Computed values

formula; space group; system; functional; remark; result
ordered Cd0.5Zn0.5V2O4; I-4, #82; -; HSE06; -; calculated E_gap 2.83 eV
Be2P3O6F7; I212121, #24; -; r2SCAN+rVV10; -; volume per atom 26.0 A^3/atom
AuNbTi2; Ama2, #40; -; r2SCAN; -; "crystal density 9.50 g/cm3; energy above the convex hull of competing phases -14 meV/atom; E_coh per atom 5.14 eV atom⁻¹; DOS(E_F) 0.74 per eV per atom"
RuLiF6; R-3, #148; -; r2SCAN+rVV10; -; "largest atomic magnetic moment 1.62 μ_B; spontaneous magnetization 0.00 T; energy advantage of parallel spin alignment over the best alternative arrangement -3 meV per magnetic atom"
LiIn2SbO6; Pmn21; -; r2SCAN; -; net magnetization 0.00 μB/atom
AlIr3Fe2; P-3m1, #164; -; r2SCAN; -; "absolute spin polarisation at the Fermi level 32 %; energy advantage of parallel spin alignment over the best alternative arrangement -69.5 meV per magnetic atom"
Ta3Zr5C7; Cm, #8; -; PBE; -; formation energy -0.78 eV atom⁻¹
Pt3Na2S4; Fmmm, #69; -; r2SCAN; -; formation energy -0.68 eV atom⁻¹
AuBeRbS2; Fmmm, #69; -; HSEsol; -; volume per atom 23.3 A^3/atom
Ba3Ni2O12P2; C2/m, #12; -; r2SCAN+U; the magnetic order is undecided; largest atomic magnetic moment 0.89 μ_B
AuLaBaTe3; Cmcm, #63; -; r2SCAN+rVV10; -; bulk modulus K 39 GPa
Ir5Co2Lu3B2; Cm, #8; -; r2SCAN; -; "crystal density 15.24 g/cm3; energy above the convex hull of competing phases 41 meV/atom; E_coh per atom 6.57 eV atom⁻¹; DOS(E_F) 0.53 per eV per atom"
MnScZrF9; P3m1; -; r2SCAN; -; "crystal density 2.92 g/cm3; energy above the convex hull of competing phases 23 meV/atom; E_coh per atom 5.54 eV atom⁻¹"
ReO3Br; Cm, #8; compare: mixture; RPBE against the same mixture; -; RPBE energy relative to the mixture of competing phases -105 meV/atom
CuLiGe; Fmmm, #69; -; r2SCAN; -; "crystal density 5.49 g/cm3; energy above the convex hull of competing phases 51 meV/atom; E_coh per atom 3.31 eV atom⁻¹; DOS(E_F) 0.21 per eV per atom"
AlHg2AgSe4; I-42m, #121; -; r2SCAN+rVV10; -; net magnetization 0.00 μB/atom